First-principles data

skippenite (Bi₂Se₂Te), Se-site Ge, 1 out of 14 by DFT-LDA (remark: doubtful: it includes the strain energy of another functional's geometry) → energy of substitution 1.71 eV